Na3As (P63/m) by HSE -> ΔE$_{f}$ -0.42 eV per atom; vs expt.: Na3As (P63/mmc): formation enthalpy = -205 kJ/mol (single crystal, 298.15 K)
orthorhombic Ni$_{3}$Si$_{5}$Zr$_{2}$ (Ibam), (0 1 0) surface, treated as non-magnetic by r²SCAN -> E$_{surf}$ 1.55 J m⁻²
rhombohedral InLiSe (R-3m) by r2SCAN+rVV10 -> bulk modulus K 35 GPa
cubic Cu$_{3}$Mn$_{2}$O$_{12}$Ta$_{2}$ (Pn-3), (1 0 0) surface by r2SCAN+U -> E$_{surf}$ 1.76 J m⁻²
rhombohedral N$_{14}$Sc$_{8}$Ti$_{7}$ (R-3m) by r²SCAN -> bulk modulus K 235 GPa
triclinic CuMo$_{3}$Te$_{4}$ (P-1), (1 0 0) surface, slab: large by r²SCAN -> hydrogen adsorption energy calculated with the r²SCAN functional 0.45 eV, sulfur adsorption energy calculated with the r²SCAN functional 0.20 eV, r2SCAN-calculated ΔΔE_ads(H − S) 0.26 eV
monoclinic AlBa$_{3}$LiSb$_{2}$Se$_{2}$ (P2/m), neutral Se-site vacancy, selenium chemical potential at its upper limit by r²SCAN -> formation energy E$_{f}$ 4.83 eV
triclinic Co$_{2}$Mn$_{3}$O$_{9}$ (P-1) by r2SCAN+U -> calculated direct band gap 0.98 eV
cubic CsF$_{3}$In (Fm-3m) by r2SCAN+rVV10 -> density ρ 5.01 g/cc, decomposition energy ΔE$_{d}$ (compound minus competing phases) 51 meV atom⁻¹, cohesive energy per atom 3.98 eV per atom
orthorhombic S$_{2}$Ti (Pnma) by r2SCAN+rVV10 -> density ρ 3.22 g/cc, decomposition energy ΔE$_{d}$ (compound minus competing phases) 6 meV atom⁻¹, cohesive energy per atom 5.20 eV per atom; vs expt.: S2Ti (P-3m1): cohesive energy = 4.94 eV per atom (heats of formation); S2Ti (hexagonal, P-3m1): density = 3.22 g/cm³
orthorhombic Al$_{2}$MgO$_{6}$Si (Cmcm) by HSE -> bulk modulus K at the HSE06 level 192 GPa, elastic shear modulus μ at the HSE06 level 122 GPa, elastic modulus E at the HSE06 level 302 GPa
tetragonal AgPd$_{11}$Sn$_{2}$Te$_{4}$ (P4mm) by r²SCAN -> mean atomic volume 19.3 A^3/atom